Simulation summary

| crystal | space group | system | functional | result |
|---|---|---|---|---|
| Cd₄SeTe₂S | Pm, monoclinic | - | PBEsol | transverse speed of sound in a polycrystal 1.577 km/s; elastic Debye temperature 169.9 K |
| PdNi2S4 | I41/amd | neutral Ni-on-Pd antisite, 28-atom cell, from the pure elements | PBEsol | formation energy -0.3 eV |
| RhAu₄ | I4/m, tetragonal | (101) face, t_film = 10.2 Å | HSE06 | calculated band gap 0.0 eV |
| FrLi₂As | - | (010) surface slab, ~14 Å thick, indexed on the ordered crystal's axes | PBEsol | lattice constant a 4.477 Å; lattice constant b 6.792 Å; mean distance to the nearest neighbour 2.795 Å; height between the outermost atoms 12.76 Å |